Calculated properties

Compound; Space group; Case; Theory; Computed band gap [eV]
HfZr2Ga2 intermetallic; P4/mbm; (100)-oriented surface, 10.8 Å slab; PBEsol; 0.00